Simulation summary

scalar-relativistic MP2 run on isolated neutral H–Au atom pair, lowest potential curve found, separated-atom asymptote set to zero (remark: not checked against measurements) finished: interaction energy ΔE_int at 1.3 Å = -2.608 eV
scalar-relativistic CCSD(T) run on isolated neutral He–I atom pair, lowest potential curve found, separated-atom asymptote set to zero (remark: not checked against measurements) finished: interaction energy ΔE_int at 0.8 Å = 62.76 eV, interaction energy ΔE_int at 0.9 Å = 40.25 eV, interaction energy ΔE_int at 1 Å = 26.55 eV, interaction energy ΔE_int at 1.1 Å = 18.08 eV, interaction energy ΔE_int at 1.2 Å = 12.63 eV, interaction energy ΔE_int at 1.3 Å = 8.987 eV
scalar-relativistic LDA run on an isolated pair of neutral He and Zr atoms, lowest electronic state found, relative to the separate atoms (remark: not checked against measurements) finished: interaction energy ΔE_int at 2.2 Å = -0.053 eV, interaction energy ΔE_int at 2.4 Å = -0.020 eV
scalar-relativistic ωB97M-V run on isolated neutral Si–S atom pair, lowest potential curve found, separated-atom asymptote set to zero (remark: not checked against measurements) finished: interaction energy ΔE_int at 0.9 Å = 90.20 eV, interaction energy ΔE_int at 1 Å = 60.37 eV, interaction energy ΔE_int at 1.1 Å = 38.77 eV, interaction energy ΔE_int at 1.2 Å = 22.92 eV, interaction energy ΔE_int at 1.3 Å = 11.74 eV, interaction energy ΔE_int at 1.4 Å = 4.229 eV
scalar-relativistic ωB97M-V run on an isolated pair of neutral He and B atoms, lowest electronic state found, relative to the separate atoms (remark: not checked against measurements) finished: interaction energy ΔE_int at 0.05 Å = 2222.9 eV, interaction energy ΔE_int at 0.07 Å = 1445.2 eV, interaction energy ΔE_int at 0.1 Å = 892.0 eV, interaction energy ΔE_int at 0.125 Å = 650.0 eV, interaction energy ΔE_int at 0.15 Å = 496.9 eV, interaction energy ΔE_int at 0.2 Å = 317.5 eV
scalar-relativistic CCSD(T) run on an isolated pair of neutral Mo and Cd atoms, lowest electronic state found, relative to the separate atoms (remark: not checked against measurements) finished: interaction energy ΔE_int at 2.6 Å = -0.028 eV, interaction energy ΔE_int at 2.8 Å = -0.232 eV
scalar-relativistic PBE0 run on isolated neutral F–As atom pair, lowest potential curve found, separated-atom asymptote set to zero (remark: not checked against measurements) finished: interaction energy ΔE_int at 1 Å = 37.58 eV, interaction energy ΔE_int at 1.1 Å = 19.09 eV, interaction energy ΔE_int at 1.2 Å = 8.391 eV, interaction energy ΔE_int at 1.3 Å = 2.273 eV, interaction energy ΔE_int at 1.4 Å = -1.148 eV, interaction energy ΔE_int at 1.5 Å = -2.974 eV
scalar-relativistic LDA run on isolated neutral Na–Tl atom pair, lowest potential curve found, separated-atom asymptote set to zero (remark: not checked against measurements) finished: interaction energy ΔE_int at 0.6 Å = 751.3 eV, interaction energy ΔE_int at 0.7 Å = 444.3 eV, interaction energy ΔE_int at 0.8 Å = 276.5 eV
scalar-relativistic Hartree-Fock run on isolated neutral Ga–Ge atom pair, lowest potential curve found, separated-atom asymptote set to zero (remark: not checked against measurements) finished: interaction energy ΔE_int at 2 Å = 0.160 eV, interaction energy ΔE_int at 2.2 Å = -0.987 eV
scalar-relativistic LDA run on an isolated pair of neutral F and Al atoms, lowest electronic state found, relative to the separate atoms (remark: not checked against measurements) finished: interaction energy ΔE_int at 0.35 Å = 809.9 eV, interaction energy ΔE_int at 0.4 Å = 569.0 eV, interaction energy ΔE_int at 0.45 Å = 411.0 eV, interaction energy ΔE_int at 0.5 Å = 305.1 eV, interaction energy ΔE_int at 0.6 Å = 182.5 eV, interaction energy ΔE_int at 0.7 Å = 119.6 eV
scalar-relativistic LDA run on isolated neutral Se–Ag atom pair, lowest potential curve found, separated-atom asymptote set to zero (remark: not checked against measurements) finished: interaction energy ΔE_int at 0.7 Å = 756.8 eV, interaction energy ΔE_int at 0.8 Å = 465.8 eV, interaction energy ΔE_int at 0.9 Å = 286.8 eV, interaction energy ΔE_int at 1 Å = 175.0 eV, interaction energy ΔE_int at 1.1 Å = 107.3 eV, interaction energy ΔE_int at 1.2 Å = 66.10 eV
scalar-relativistic r²SCAN run on an isolated pair of neutral P and I atoms, lowest electronic state found, relative to the separate atoms (remark: not checked against measurements) finished: interaction energy ΔE_int at 0.25 Å = 8372.7 eV, interaction energy ΔE_int at 0.3 Å = 5591.3 eV, interaction energy ΔE_int at 0.35 Å = 3836.3 eV, interaction energy ΔE_int at 0.4 Å = 2694.7 eV, interaction energy ΔE_int at 0.45 Å = 1955.1 eV, interaction energy ΔE_int at 0.5 Å = 1462.1 eV